Simulation summary

We ran binary-encounter-Bethe (BEB) theory on Hartree-Fock orbitals with an ωB97M-V threshold on gaseous SiCl3(NEtMe) (name: trichloro(ethylmethylamino)silane) (remark: this method missed its lab check) and found that its maximum total ionisation cross section by electron impact is 21.2 Å².

When the recoil ejection of As from the surface of GaAs(100)-(2×2), ending in As-S pairs (kick along the outward normal to the As atom, which has 2 As-Ga and 1 As-S bonds to the surface and is outermost, 1.28 nm² cell at 0 K, one trajectory after a recoil of 6.679 eV) is calculated with r2SCAN molecular dynamics, the normal translational energy En of As at time 286.47 fs is 0.15 eV.

We ran DD-RSH-CAM on B-site Pt (Pt_B) in c-BAs (remark: spin-orbit coupling matters here, and is left out; less sure for a partly filled d or f shell) and found that its (+/0) thermodynamic transition level above the valence band edge is 0.61 eV, its (+/0) thermodynamic transition level below the conduction band edge is 1.19 eV, its (0/−) thermodynamic transition level above the valence band edge is 1.23 eV and its (0/−) thermodynamic transition level below the conduction band edge is 0.57 eV.

We ran r2SCAN+rVV10 on a Mo atom (in F4HMoO; bonded to 4 F and O, and to 2 O of the surface) of the adsorbed product of the step O-MoF5* + H2O → O-MoF4(OH)* + HF (earlier: MoF6 binds at O-H and loses F as HF) on amorphous InGaZnO4 with 6.9 OH per nm² (coverage 0.86 per nm²) (remark: one small patch, and a learned potential made the glass; the surface is metastable, as it has a lower form; the product may have lower forms) and found that its distance from Mo to its nearest bonded F neighbour is 1.88 Å, its maximum bond distance r_max(Mo–F) is 1.94 Å, its bond length d(Mo-O) is 2.11 Å, its length of the shortest bond from molybdenum to surface oxygen is 1.78 Å, its distance from Mo to the farthest surface O atom bonded to it is 2.04 Å and its height h above the top non-H atom of the adsorbate-free slab is 0.0 Å.

When ZnEt2 adsorbed on InP(100)-(2×2), ending in P dimers with one H each (associative (non-dissociative) adsorption at 0.72 nm⁻²) is calculated with rev-vdW-DF2//r2SCAN+rVV10 (remark: not checked against measurements), the energy of adsorption, negative when adsorption is favorable is -0.65 eV.

We ran rev-vdW-DF2 on a bilayer of H-WSTe (Te-W-S from the bottom) on H-WSTe (S-W-Te from the bottom) in AbA CbC stacking (sites labeled bottom to top, uppercase for anions and lowercase for cations) (remark: not checked against measurements) and found that its computed energy gap is 1.1 eV.

We ran DFT-r2SCAN on a Zn atom (neighbours O at 1.96, 1.99 and 2.10 Å; H at 1.57 Å; nearest metal Zn at 2.59 Å; 1.57 Å from the defect) at interstitial H (charge -1; as H on metal; nearest metals Zn at 1.6 Å, Zn at 2.0 Å, Zn at 3.2 Å, Ga at 3.2 Å and Zn at 3.5 Å) in Ga-Zn-O in the amorphous phase (Ga:Zn at. ratio 1:1) (remark: such values missed their lab check; a learned potential made the glass; usually not the lowest form at this charge) and found that its ⁶⁷Zn quadrupole coupling C_Q (eQV_zz/h) is -31.9 MHz and its EFG asymmetry parameter η is 0.88.

We ran RPBE//rev-vdW-DF2 on the elementary step RuCl4* → RuCl3* + Cl* on NH-covered Ru(0001) with 7.9 preadsorbed NH per nm² (surface cell area 1.02 nm²) (remark: no saddle, and the path may rise further) and found that its maximum energy along the proposed reaction path, relative to the adsorbed reactant is 0.22 eV and its E_max(proposed path) − E(gas-phase reactant) is -1.83 eV.

When the H-P pair (H_i–P_Si) in ZrSiO4 in I41/amd, No. 141 (charge 0, Cs symmetry, local vibrational mode: the 2nd highest of 5, a bend or wag of H across its bond to P) is calculated with RPBE at r2SCAN's lattice, the harmonic frequency is 1457 cm-1.

We ran r2SCAN+rVV10 on a shorted capacitor of wurtzite Al0.67Sc0.33N (0001) between Pd(001) electrodes (8 cation planes thick, ordered alloy with zigzag chains of the rarer cation, fcc Pd strained to fit the film, abrupt single-domain model, at the interface that the polarization points toward) (remark: not checked against measurements; the electrode is strained by up to 6.7%; an electrode reconstructed) and found that its out-of-plane separation Δz between the film's outermost cations and the electrode's terminating plane is 2.10 Å, its Δz_buckling (first electrode layer) is 0.67 Å, its σ_Bader (electrode half next to the interface) is -4.86 e/nm², its mean N Bader charge (outermost N sites of the film) is -2.15 e and its largest outward offset of the film's N from its terminal cation layer is -0.45 Å.

When Cu at an interstitial site (Cu_i) in diamond (C) (q = -2, 1 unpaired spin, defect density 1e20 cm⁻³, without phonon-carrier scattering) is calculated with HSE06 (partly with r2SCAN force constants) + T-matrix and Boltzmann transport (remark: the same calculation in r2SCAN missed its lab check on dopants that give free carriers; leaves out scattering by the defect's spin or reorientation; from a small supercell, whose images affect the defect strongly), the mean phonon relaxation rate due to defect scattering at 4 THz is 370 ns⁻¹, the mean phonon relaxation rate due to defect scattering at 6 THz is 38 ns⁻¹, the mean phonon relaxation rate due to defect scattering at 8 THz is 400 ns⁻¹, the mean phonon relaxation rate due to defect scattering at 12 THz is 130 ns⁻¹, the mean phonon relaxation rate due to defect scattering at 16 THz is 200 ns⁻¹ and the mean phonon relaxation rate due to defect scattering at 24 THz is 200 ns⁻¹.

We ran rev-vdW-DF2 on the reaction NH2N* → NH2* + N* on Rh(100) (remark: not checked against measurements) and found that its reaction energy at infinite separation of the adsorbed species is -1.43 eV.

We ran PBEsol on r2SCAN geometries on Y diffusion via vacancies in TiSi2 in Fddd, No. 70 (at a Ti lattice site with a paired Ti vacancy, cell axes ordered a < b < c, rich limits bounded by the pure elements or by spontaneously forming vacancies, no competing compounds included) (remark: the same calculation in r2SCAN missed its lab check; an upper bound; diffusion in real samples may be far faster) and found that its Q with thermal equilibrium vacancies (Ti-rich limit) is 7.94 eV and its Q with thermal equilibrium vacancies (Si-rich limit) is 5.93 eV.

When the ligand transfer F* + AlCl(CH3)2 → CH3* + AlFCl(CH3), which hands CH3 to a top In atom (originally bonded to 3 O and 3 F; already with 2 CH3 in place of as many F; already 2.7 Å from its original site) on fluorinated bixbyite In2O3(111), with 3.4 F per nm² (1.78 nm² cell) is calculated with RPBE//r2SCAN+rVV10 (remark: not checked against measurements; the reagent may bind far more strongly at the surface's O), the adsorption energy before reaction (negative if bound) is -1.22 eV.

We ran RPBE on Y2O3 in Ia-3, No. 206 (bixbyite (Ia-3), shear system (011)[100] with the other five stress components relaxed) (remark: not checked against measurements; earlier instabilities weren't tested) and found that its engineering shear strain at peak shear stress is 22 %.

When the polar Pca2₁ phase of ZrO2 with 6.25 cat.% Nd and compensating vacancies on 1.56% of O sites (Zr30Nd2O63 SQS (one configuration), (001) film strained biaxially by 0%, collective polarization reversal, o-t-o path) is calculated with DFT-r2SCAN (remark: the same calculation in r2SCAN+rVV10 missed its lab check; real films switch at far lower fields), the intrinsic coercive field from the maximum slope of the switching path, forward is 9.9 MV/cm and the intrinsic coercive field for backward switching, from the steepest slope of the energy path is 5.0 MV/cm.

We ran DFT-r2SCAN on Ag diffusion via vacancies in Au in Fm-3m, No. 225 (replacing gold, with a gold-site vacancy as its partner) (remark: not checked against measurements) and found that its migration barrier in all three dimensions is 0.54 eV, its E_saddle,max (solute hops) − E_min (solute–vacancy pair) is 0.54 eV and its solute–vacancy binding enthalpy at 0 K (positive when the pair is bound) is 0.00 eV.

We ran ωB97X-D3(BJ) on the gas-phase protolysis Hf(CH3O)4 + CH3CH2OH → Hf(CH3CH2O)(CH3O)3 + CH3OH and found that its length of the newly formed Hf–O bond in the first product is 1.94 Å, its Mayer bond order of the new Hf-O bond in the first product is 0.99, its Hirshfeld partial charge on the Hf atom of the first product is 0.87 e, its H-O distance (new bond, second product) is 0.96 Å and its Mayer bond index for the H-O bond formed in the second product is 0.98.

When the reaction Ru(dmbd)(CO)3* → Ru(CH3C(CH2)C(CH2)CH2)(CO)3* + H* on Al-terminated RuAl(100) precovered with 1.2 dmbd per nm² (1.61 nm² cell, dmbd: 2,3-dimethylbutadiene) is calculated with harmonic transition-state theory on rev-vdW-DF2 (remark: this method missed its lab check on clean surfaces' barriers; the barrier may be far too high, as the path may not begin at the reactant's lowest pose; any barrier to entering the layer is left out; may be too fast, as any rise to the separated fragments isn't counted), the log10 of the reactive sticking probability at 300 °C, assuming no blocking by the layer is -7.5.

When gaseous AlMe2(AsH3) (name: (arsine)dimethylaluminium) is calculated with PBE0-D3(BJ)//ωB97X-D3(BJ) (remark: not checked against measurements; another form is lower in this method), the adiabatic electron affinity (anion is a weakly bound complex of fragments) is 0.60 eV and the vertical detachment energy of the anion (weakly bound fragments) is 1.18 eV.

We ran DFT-HSE06 on Zn-site Ti (Ti_Zn) in ordered Mg0.5Zn0.5Se in P-4m2, No. 115 (ordered alloy, chemical potentials referenced to the elemental phases) (remark: a hybrid suits this metal reservoir poorly; not checked against measurements) and found that its formation energy with the Fermi level at midgap is -0.45 eV, its favoured charge state with the Fermi energy at the middle of the band gap is 1 e, its formation energy at the VBM for charge state +2 is -2.43 eV, its formation energy at the VBM for charge state +1 is -1.93 eV and its formation energy at the VBM for charge state 0 is -0.18 eV.

We ran ωB97M-V/SMD//B3LYP-D4 on Si-O scission of Si(CF3)(OH)2-OSiH3 by OH⁻ in water, modelling a low-k film or a silane-derived monolayer (with 3 extra explicit water molecules and 1 M etchant, via an associative route) (remark: this method missed its lab check) and found that its electronic energy of the reactant complex relative to the isolated reactants is -114.0 kJ mol⁻¹, its ΔE_elec of TS1 (Si–O formation, 2 H transfers) vs. separated reactants is -70.9 kJ mol⁻¹, its E_elec rel. to isolated reactants (INT, adduct) is -139.0 kJ mol⁻¹, its TS2 electronic energy (Si-O bond breaks, vs. free reactants) is -82.9 kJ mol⁻¹ and its relative electronic energy of the product complex (separated reactants set to zero) is -106.8 kJ mol⁻¹.

When the aqueous cleavage of the Si-N bond of Si(NHSiH3)(NH2)2-NHSiH3 (a cluster model of silicon nitride) by H3PO4 with H3O⁺ (3 further explicit waters, etchant at 1 mol/L, its parts already together, associative path) is calculated with LC-ωPBE-D3(BJ)/SMD//B3LYP-D4 (remark: this method missed its lab check; the change with temperature is unreliable; probably overstates the barrier, as another protonated group would leave first; ωB97M-V's Si-N barriers are far below those from measured etch rates), the log₁₀(k_TST/s⁻¹) per bond (80 °C, [preassociated etchant] = 1 M) is 6.9 and the log₁₀(k_TST/s⁻¹) per bond (160 °C, [preassociated etchant] = 1 M) is 8.2.

When the Mg-Fe pair (Mg_Ga–Fe_Ga) in β-Ga2O3 (lowest-energy configuration for each charge state) is calculated with DD-r2SCAN (remark: the supercell may bias an open shell's anisotropy; not checked against measurements), the P_min (q = 0), lowest principal value of the elastic dipole tensor Pij (P > 0 for expansion) is -0.3 eV, the intermediate principal elastic dipole component, charge 0 (sign convention: positive = expansive) is 1.7 eV and the highest principal component of the elastic dipole tensor, P_max (charge state 0, positive for expansion of the host) is 4.6 eV.